Computed values

Q: What does PBEsol give for YZr₅Al₄ (P4/mmm)?
A: The polycrystalline shear modulus in the Voigt-Reuss-Hill approximation is 44.64 GPa, the aggregate Young's modulus Y (VRH) is 115.8 GPa, the elastic stiffness coefficient c11 is 152.8 GPa, the elastic stiffness coefficient c12 is 63.74 GPa, the elastic stiffness coefficient c13 is 70.67 GPa and the elastic stiffness coefficient c33 is 142.1 GPa.

Task: estimate the PET-OMat-S (machine-learned potential) result for Lu₂N (I4₁/amd).
Answer: polycrystalline shear modulus in the Voigt-Reuss-Hill approximation 54.20 GPa, aggregate Young's modulus Y (VRH) 135.4 GPa, elastic stiffness coefficient c11 176.4 GPa, elastic stiffness coefficient c12 60.81 GPa, elastic stiffness coefficient c13 54.18 GPa and elastic stiffness coefficient c33 128.0 GPa

Task: estimate the PET-OMat-S (machine-learned potential) result for ScLaNi₄ (F-43m).
Answer: polycrystalline shear modulus in the Voigt-Reuss-Hill approximation 38.00 GPa, aggregate Young's modulus Y (VRH) 102.7 GPa, elastic stiffness coefficient c11 155.6 GPa, elastic stiffness coefficient c12 94.89 GPa, elastic stiffness coefficient c44 44.16 GPa and Poisson's ratio νH in the Hill approximation 0.351

Q: What does PET-OMAD-S (machine-learned potential) give for LaSeF (P-6m2)?
A: The polycrystalline shear modulus in the Voigt-Reuss-Hill approximation is 31.54 GPa, the aggregate Young's modulus Y (VRH) is 81.14 GPa, the elastic stiffness coefficient c11 is 90.11 GPa, the elastic stiffness coefficient c12 is 50.88 GPa, the elastic stiffness coefficient c13 is 37.73 GPa and the elastic stiffness coefficient c33 is 141.8 GPa.

Task: estimate the PBEsol result for Mg2Hg2TeSe3 (Cm).
Answer: polycrystalline shear modulus in the Voigt-Reuss-Hill approximation 13.83 GPa, aggregate Young's modulus Y (VRH) 37.64 GPa, maximum zone-centre vibrational frequency of the computational cell 284.4 1/cm, enthalpy of mixing ΔH_mix from the Cm end members MgHgSe₂ and MgHgTe₂ 9.006 meV per atom, Poisson's ratio νH in the Hill approximation 0.361 and polycrystalline longitudinal sound velocity 3.299 km s⁻¹

Q: What does PET-OMat-S (machine-learned potential) give for Er₃Sb₂Te (P-3m1)?
A: The polycrystalline shear modulus in the Voigt-Reuss-Hill approximation is 32.73 GPa, the aggregate Young's modulus Y (VRH) is 82.97 GPa, the elastic stiffness coefficient c11 is 102.7 GPa, the elastic stiffness coefficient c12 is 30.99 GPa, the elastic stiffness coefficient c13 is 45.99 GPa and the elastic stiffness coefficient c33 is 84.09 GPa.

Task: estimate the PET-MAD-S 1.6 (machine-learned potential) result for Ti2NbB2 (P4/mbm).
Answer: polycrystalline shear modulus in the Voigt-Reuss-Hill approximation 90.58 GPa, aggregate Young's modulus Y (VRH) 231.9 GPa, elastic stiffness coefficient c11 283.8 GPa, elastic stiffness coefficient c12 117.2 GPa, elastic stiffness coefficient c13 127.2 GPa and elastic stiffness coefficient c33 272.2 GPa

Q: What does SevenNet-0 (machine-learned potential) give for Sc4SbS4 (I4/m)?
A: The polycrystalline shear modulus in the Voigt-Reuss-Hill approximation is 29.70 GPa, the aggregate Young's modulus Y (VRH) is 77.47 GPa, the elastic stiffness coefficient c11 is 113.6 GPa, the elastic stiffness coefficient c12 is 35.24 GPa, the elastic stiffness coefficient c13 is 37.06 GPa and the elastic stiffness coefficient c33 is 153.2 GPa.

Q: What does PET-OMAD-S (machine-learned potential) give for Ge8Si7C (R3m)?
A: The polycrystalline shear modulus in the Voigt-Reuss-Hill approximation is 46.31 GPa, the aggregate Young's modulus Y (VRH) is 116.7 GPa, the elastic stiffness coefficient c11 is 145.3 GPa, the elastic stiffness coefficient c12 is 49.80 GPa, the elastic stiffness coefficient c13 is 42.94 GPa and the elastic stiffness coefficient c33 is 169.4 GPa.

Task: estimate the MACE-MPA-0 (machine-learned potential) result for V₅Mo₃ (P4/mmm).
Answer: polycrystalline shear modulus in the Voigt-Reuss-Hill approximation 52.30 GPa, aggregate Young's modulus Y (VRH) 146.2 GPa, elastic stiffness coefficient c11 390.6 GPa, elastic stiffness coefficient c12 148.8 GPa, elastic stiffness coefficient c13 164.3 GPa and elastic stiffness coefficient c33 404.8 GPa

Q: What does rVV10 give for SnWMoS₆ (Cm)?
A: The polycrystalline shear modulus in the Voigt-Reuss-Hill approximation is 22.37 GPa, the aggregate Young's modulus Y (VRH) is 56.78 GPa and the Poisson's ratio νH in the Hill approximation is 0.269.

Task: estimate the PET-OMAD-S (machine-learned potential) result for Na2MgTiTe4 (P2/m).
Answer: polycrystalline shear modulus in the Voigt-Reuss-Hill approximation 16.46 GPa, aggregate Young's modulus Y (VRH) 42.30 GPa, Poisson's ratio νH in the Hill approximation 0.285, polycrystalline longitudinal sound velocity 3.369 km s⁻¹, isotropic aggregate VS 1.847 km s⁻¹ and Debye temperature ΘD from the average sound velocity 204.2 K

Q: What does MACE-MPA-0 (machine-learned potential) give for YScGe₂O₇ (C2)?
A: The polycrystalline shear modulus in the Voigt-Reuss-Hill approximation is 44.79 GPa, the aggregate Young's modulus Y (VRH) is 120.3 GPa, the Poisson's ratio νH in the Hill approximation is 0.343, the polycrystalline longitudinal sound velocity is 6.552 km s⁻¹, the isotropic aggregate VS is 3.203 km s⁻¹ and the Debye temperature ΘD from the average sound velocity is 449.6 K.

Task: estimate the SevenNet-0 (machine-learned potential) result for Pd₄Cu₃ (R3).
Answer: polycrystalline shear modulus in the Voigt-Reuss-Hill approximation 31.43 GPa, aggregate Young's modulus Y (VRH) 88.40 GPa, elastic stiffness coefficient c11 217.1 GPa, elastic stiffness coefficient c12 131.8 GPa, elastic stiffness coefficient c13 122.4 GPa and elastic stiffness coefficient c33 227.9 GPa

Q: What does PET-OMAD-S (machine-learned potential) give for Sn₃TeSeI₂ (Cm)?
A: The polycrystalline shear modulus in the Voigt-Reuss-Hill approximation is 7.72 GPa, the aggregate Young's modulus Y (VRH) is 20.18 GPa, the maximum zone-centre vibrational frequency of the computational cell is 146.6 1/cm, the enthalpy of mixing ΔH_mix from the C2/m end members Sn₃Se₂I₂ and Sn₃Te₂I₂ is 2.166 meV per atom, the Poisson's ratio νH in the Hill approximation is 0.308 and the polycrystalline longitudinal sound velocity is 2.224 km s⁻¹.

Task: estimate the PBEsol result for Ir₄Sn₇Pb (P-43m).
Answer: polycrystalline shear modulus in the Voigt-Reuss-Hill approximation 37.65 GPa, aggregate Young's modulus Y (VRH) 102.4 GPa, maximum zone-centre vibrational frequency of the computational cell 180.9 1/cm, enthalpy of mixing ΔH_mix from the Fm-3m end members IrSn₂ and IrPb₂ 6.385 meV per atom, Poisson's ratio νH in the Hill approximation 0.360 and polycrystalline longitudinal sound velocity 3.864 km s⁻¹

Q: What does PET-MAD-S 1.6 (machine-learned potential) give for In₆P₂As₃Sb (P3m1)?
A: The polycrystalline shear modulus in the Voigt-Reuss-Hill approximation is 25.68 GPa, the aggregate Young's modulus Y (VRH) is 66.87 GPa, the elastic stiffness coefficient c11 is 91.43 GPa, the elastic stiffness coefficient c12 is 41.35 GPa, the elastic stiffness coefficient c13 is 32.35 GPa and the elastic stiffness coefficient c33 is 111.8 GPa.

Q: What does LDA give for InGa₃P₃Sb (P3m1)?
A: The polycrystalline shear modulus in the Voigt-Reuss-Hill approximation is 38.54 GPa, the aggregate Young's modulus Y (VRH) is 97.99 GPa, the elastic stiffness coefficient c11 is 124.2 GPa, the elastic stiffness coefficient c12 is 51.56 GPa, the elastic stiffness coefficient c13 is 33.79 GPa and the elastic stiffness coefficient c33 is 156.6 GPa.

Task: estimate the PET-MAD-S 1.6+D3(BJ) (machine-learned potential) result for Sr₃Sc₂O₆ (I4/mmm).
Answer: polycrystalline shear modulus in the Voigt-Reuss-Hill approximation 55.74 GPa, aggregate Young's modulus Y (VRH) 143.1 GPa, elastic stiffness coefficient c11 172.5 GPa, elastic stiffness coefficient c12 101.9 GPa, elastic stiffness coefficient c13 65.51 GPa and elastic stiffness coefficient c33 182.9 GPa

Task: estimate the GFN1-xTB (tight binding) result for Al₄PAs₃ (Amm2).
Answer: polycrystalline shear modulus in the Voigt-Reuss-Hill approximation 30.39 GPa, aggregate Young's modulus Y (VRH) 79.42 GPa, Poisson's ratio νH in the Hill approximation 0.307, empirically predicted hardness HV 4.589 GPa, polycrystalline longitudinal sound velocity 5.577 km s⁻¹ and isotropic aggregate VS 2.945 km s⁻¹

Task: estimate the PET-MAD-S 1.6 (machine-learned potential) result for VTaRh₆ (P4/mmm).
Answer: polycrystalline shear modulus in the Voigt-Reuss-Hill approximation 139.1 GPa, aggregate Young's modulus Y (VRH) 348.7 GPa, elastic stiffness coefficient c11 442.9 GPa, elastic stiffness coefficient c12 100.3 GPa, elastic stiffness coefficient c13 167.0 GPa and elastic stiffness coefficient c33 366.2 GPa

Q: What does MACE-MPA-0 (machine-learned potential) give for HgZn₃S₂Se₂ (Pm)?
A: The polycrystalline shear modulus in the Voigt-Reuss-Hill approximation is 23.18 GPa, the aggregate Young's modulus Y (VRH) is 61.36 GPa, the Poisson's ratio νH in the Hill approximation is 0.324, the polycrystalline longitudinal sound velocity is 4.041 km s⁻¹, the isotropic aggregate VS is 2.064 km s⁻¹ and the Debye temperature ΘD from the average sound velocity is 240.0 K.

Task: estimate the PET-OMat-S (machine-learned potential) result for ZnAg3Zr4Bi4 (I4mm).
Answer: polycrystalline shear modulus in the Voigt-Reuss-Hill approximation 25.46 GPa, aggregate Young's modulus Y (VRH) 67.43 GPa, elastic stiffness coefficient c11 96.18 GPa, elastic stiffness coefficient c12 48.68 GPa, elastic stiffness coefficient c13 44.87 GPa and elastic stiffness coefficient c33 106.7 GPa

Q: What does SevenNet-l3i5 (machine-learned potential) give for Zr3RhNi2 (P4/mmm)?
A: The polycrystalline shear modulus in the Voigt-Reuss-Hill approximation is 24.59 GPa, the aggregate Young's modulus Y (VRH) is 70.24 GPa, the elastic stiffness coefficient c11 is 191.1 GPa, the elastic stiffness coefficient c12 is 145.7 GPa, the elastic stiffness coefficient c13 is 151.9 GPa and the elastic stiffness coefficient c33 is 181.9 GPa.

Task: estimate the MACE-MPA-0+D3(BJ) (machine-learned potential) result for SnPt₃S₆Se₂ (P3m1).
Answer: polycrystalline shear modulus in the Voigt-Reuss-Hill approximation 22.98 GPa, aggregate Young's modulus Y (VRH) 59.94 GPa, elastic stiffness coefficient c11 159.7 GPa, elastic stiffness coefficient c12 65.47 GPa, elastic stiffness coefficient c13 35.45 GPa and elastic stiffness coefficient c33 32.83 GPa

Task: estimate the PBEsol result for cubic antiperovskite Mg₃NAs.
Answer: polycrystalline shear modulus in the Voigt-Reuss-Hill approximation 75.65 GPa, aggregate Young's modulus Y (VRH) 178.2 GPa, elastic stiffness coefficient c11 184.6 GPa, elastic stiffness coefficient c12 45.96 GPa and elastic stiffness coefficient c44 80.21 GPa

Task: estimate the PET-OMAD-S (machine-learned potential) result for Sr₆N₂BiSb (Fm-3m).
Answer: polycrystalline shear modulus in the Voigt-Reuss-Hill approximation 43.68 GPa, aggregate Young's modulus Y (VRH) 102.1 GPa, maximum zone-centre vibrational frequency of the computational cell 412.4 1/cm, enthalpy of mixing ΔH_mix from the Pm-3m end members Sr₃NBi and Sr₃NSb 1.138 meV per atom, Poisson's ratio νH in the Hill approximation 0.169 and polycrystalline longitudinal sound velocity 4.514 km s⁻¹

Q: What does rVV10 give for RhClBr₂ (C2/m)?
A: The polycrystalline shear modulus in the Voigt-Reuss-Hill approximation is 12.06 GPa, the aggregate Young's modulus Y (VRH) is 31.32 GPa, the maximum zone-centre vibrational frequency of the computational cell is 281.1 1/cm and the Poisson's ratio νH in the Hill approximation is 0.298.

Q: What does PET-MAD-S 1.6 (machine-learned potential) give for TaNbBi₂ (Pmm2)?
A: The polycrystalline shear modulus in the Voigt-Reuss-Hill approximation is 65.40 GPa, the aggregate Young's modulus Y (VRH) is 166.8 GPa, the Poisson's ratio νH in the Hill approximation is 0.275, the polycrystalline longitudinal sound velocity is 4.102 km s⁻¹, the isotropic aggregate VS is 2.284 km s⁻¹ and the Debye temperature ΘD from the average sound velocity is 266.6 K.

Q: What does PBEsol give for BaAg₂Ga₃ (P6/mmm)?
A: The polycrystalline shear modulus in the Voigt-Reuss-Hill approximation is 32.24 GPa, the aggregate Young's modulus Y (VRH) is 83.17 GPa, the elastic stiffness coefficient c11 is 97.78 GPa, the elastic stiffness coefficient c12 is 48.24 GPa, the elastic stiffness coefficient c13 is 41.69 GPa and the elastic stiffness coefficient c33 is 140.1 GPa.

Task: estimate the MACE-MPA-0 (machine-learned potential) result for LaIrCoO₆ (P312).
Answer: polycrystalline shear modulus in the Voigt-Reuss-Hill approximation 37.45 GPa, aggregate Young's modulus Y (VRH) 101.5 GPa, elastic stiffness coefficient c11 172.1 GPa, elastic stiffness coefficient c12 93.51 GPa, elastic stiffness coefficient c13 90.17 GPa and elastic stiffness coefficient c33 164.1 GPa

Q: What does BEEF-vdW give for Ru4Ni3PdP4 (P-43m)?
A: The polycrystalline shear modulus in the Voigt-Reuss-Hill approximation is 83.37 GPa, the aggregate Young's modulus Y (VRH) is 220.5 GPa, the maximum zone-centre vibrational frequency of the computational cell is 435.9 1/cm, the enthalpy of mixing ΔH_mix from the F-43m end members RuPdP and RuNiP is 14.29 meV per atom, the Poisson's ratio νH in the Hill approximation is 0.323 and the polycrystalline longitudinal sound velocity is 6.201 km s⁻¹.